Calculated properties

* SrCo3B [Imma]: GAM heat of formation 0.36 eV atom⁻¹
* NiAs-type MgS: GW (G₀W₀@PBE) theoretical lowest direct bandgap 5.015 eV